Compound, System, Method, Remark, Result
hydrogenated amorphous silicon carbonitride (SiCN:H) with 39% H (modelled as Si36N22C28H54), "reaction Si-C + NH3 → Si-NH2 + H-C of one molecule with one Si-C bond, at one 1.92 Å bond picked for a low transition state, with the attacked Si bonded to 2 N and 2 C, and the leaving C to 1 H and 3 Si at angles of 93°, 102° and 146° to the bond", r2SCAN+rVV10, this method missed its lab check on reaction energies; the glass is a bond-switching model, Gibbs free energy of reaction at 25 °C with each gas at 1 bar -0.01 eV; Gibbs free energy of reaction at 400 °C with each gas at 1 bar 0.60 eV; Gibbs free energy of reaction at 900 °C with each gas at 1 bar 1.37 eV
porous OSG (SiCOH) network of composition Si₂₇C₁₈O₄₅H₅₄ with three Si atoms for every two methyl groups, "reaction Si-CH3 + HF → Si-F + CH4 of one molecule with one Si-CH3 bond, for one representative 1.84 Å Si–C bond, attacked Si coordinated by 3 O and 1 C, leaving C by 3 H and 1 Si, at 111°, 111° and 111° to the breaking bond", r2SCAN+rVV10, this method missed its lab check on reaction energies; the glass is a bond-switching model, Gibbs free energy of reaction at 25 °C with the byproduct released to the gas phase and each gas at 1 bar -1.44 eV; Gibbs free energy of reaction at 400 °C with the byproduct released to the gas phase and each gas at 1 bar -1.39 eV; Gibbs free energy of reaction at 900 °C with the byproduct released to the gas phase and each gas at 1 bar -1.28 eV
amorphous InGaZnO4, "reaction Ga-O + HF → Ga-F + H-O of one molecule with one Ga-O bond, at one 1.84 Å bond picked for a low transition state, with the attacked Ga bonded to 4 O, and the leaving O to 3 Ga at angles of 114° and 152° to the bond", r2SCAN+rVV10, this method missed its lab check on reaction energies; a learned potential made the glass; other bonds change too; the search is unsure in glasses with a metal; the molecule falls apart with no barrier; the attacked bond doesn't fully break, Gibbs free energy of reaction at 25 °C with each gas at 1 bar -0.35 eV; Gibbs free energy of reaction at 400 °C with each gas at 1 bar 0.22 eV; Gibbs free energy of reaction at 900 °C with each gas at 1 bar 0.94 eV
hydrogenated amorphous silicon nitride (SiN:H) with 20% H (modelled as Si44N62H26), "reaction Si-H + HBr → Si-Br + H2 of one molecule with one Si-H bond, at one 1.47 Å bond picked for a low transition state, with the attacked Si bonded to 1 H and 3 N, and the leaving H to 1 Si", r2SCAN+rVV10, this method missed its lab check on reaction energies; the glass is a bond-switching model; the molecule splits at another bond first, Gibbs free energy of reaction at 25 °C with the byproduct released to the gas phase and each gas at 1 bar 0.03 eV; Gibbs free energy of reaction at 400 °C with the byproduct released to the gas phase and each gas at 1 bar 0.12 eV; Gibbs free energy of reaction at 900 °C with the byproduct released to the gas phase and each gas at 1 bar 0.21 eV
amorphous SiOCN with 11% H (modelled as Si40O40N18C10H14), "reaction Si-O + H2 → Si-H + H-O of one molecule with one Si-O bond, at one 1.68 Å bond picked for a low transition state, with the attacked Si bonded to 2 O, 1 N and 1 C, and the leaving O to 2 Si at an angle of 153° to the bond", r2SCAN+rVV10, this method missed its lab check on reaction energies; the glass is a bond-switching model, Gibbs free energy of reaction at 25 °C with each gas at 1 bar 1.01 eV; Gibbs free energy of reaction at 400 °C with each gas at 1 bar 1.47 eV; Gibbs free energy of reaction at 900 °C with each gas at 1 bar 2.09 eV
amorphous SiBCN with 8% H (modelled as Si28B24N54C8H10), "reaction Si-C + H2O → Si-OH + H-C of one molecule with one Si-C bond, at one 1.82 Å bond picked for a low transition state, with the attacked Si bonded to 3 N and 1 C, and the leaving C to 1 B and 2 Si at angles of 106° and 133° to the bond", r2SCAN+rVV10, this method missed its lab check on reaction energies; the glass is a bond-switching model; other bonds change too; this glass's gap and easiest reactions may be those of defects; the attacked bond doesn't fully break; counted from a lower form of the glass, Gibbs free energy of reaction at 25 °C with each gas at 1 bar -0.36 eV; Gibbs free energy of reaction at 400 °C with each gas at 1 bar 0.26 eV; Gibbs free energy of reaction at 900 °C with each gas at 1 bar 1.05 eV
a-Al₂SiO₅, "reaction Si-O + NH3 → Si-NH2 + H-O of one molecule with one Si-O bond, Si–O scission at a site chosen as representative, 1.57 Å bond, target Si bound to 4 O, leaving-group O shared by 1 Si and 1 Al with a bridging angle of 162°", r2SCAN+rVV10, this method missed its lab check on reaction energies; a learned potential made the glass; other bonds change too; the search is unsure in glasses with a metal; the attacked bond doesn't fully break, Gibbs free energy of reaction at 25 °C with each gas at 1 bar 1.51 eV; Gibbs free energy of reaction at 400 °C with each gas at 1 bar 2.18 eV; Gibbs free energy of reaction at 900 °C with each gas at 1 bar 3.02 eV
amorphous organosilica (SiCOH) with a quarter of its siloxane linkages replaced by Si-CH₂-Si (represented by Si₃₂C₁₆O₄₈H₃₂), "reaction Si-O + NH3 → Si-NH2 + H-O of one molecule with one Si-O bond, breaking one 1.62 Å bond, chosen for its low saddle-point energy, between an attacked Si with 4 O ligands and a leaving O linking 2 Si at an angle of 135°", r2SCAN+rVV10, this method missed its lab check on reaction energies; the glass is a bond-switching model, Gibbs free energy of reaction at 25 °C with each gas at 1 bar 0.84 eV; Gibbs free energy of reaction at 400 °C with each gas at 1 bar 1.44 eV; Gibbs free energy of reaction at 900 °C with each gas at 1 bar 2.18 eV
amorphous organosilicate dielectric (SiCOH) averaging 0.33 methyl groups per silicon atom (simulated as Si₃₀C₁₀O₅₅H₃₀), "reaction Si-O + H2 → Si-H + H-O of one molecule with one Si-O bond, local geometry of one 1.63 Å bond selected for low product-state energy: target Si linked to 3 O and 1 C, outgoing O to 2 Si with a bridging angle of 145°", r2SCAN+rVV10, this method missed its lab check on reaction energies; the glass is a bond-switching model, Gibbs free energy of reaction at 25 °C with each gas at 1 bar 1.24 eV; Gibbs free energy of reaction at 400 °C with each gas at 1 bar 1.70 eV; Gibbs free energy of reaction at 900 °C with each gas at 1 bar 2.32 eV